Calculated properties

We ran HSEsol on CuAgGeS3 (Cm) (-2.25% biaxial strain in the (001) plane) and found that its calculated band gap is 0.71 eV.
When Al8Ru2Ni3Rh3 (P4/mmm) (ordered, space group P4/mmm, 67% unlike pairs) is calculated with HSE06, the calculated band gap is 0.00 eV.
We ran HSE06 on rock-salt CaO (Fm-3m) and found that its calculated band gap is 5.32 eV. When it is measured, the band gap is 7.03 eV.
We ran PBEsol on Ir3Si (I4/mcm) (ε_biax = +3% in the (001) plane) and found that its calculated band gap is 0.00 eV.
When Ti2Ni2In (P4/mbm) is calculated with LDA, the calculated band gap is 0.00 eV.
When Sn2ZrS4Te2 (P-3m1) (-2.25% uniaxial strain along [11-20]) is calculated with r2SCAN+rVV10, the calculated band gap is 0.00 eV.
When InSn2Te4 (P2/m) is calculated with SG4, the calculated band gap is 0.00 eV.
We ran GW (G₀W₀@PBE) on ordered Hf0.25Ti0.75O2 (Cm) (ε_biax = +2% in the (100) plane) and found that its calculated band gap is 3.72 eV.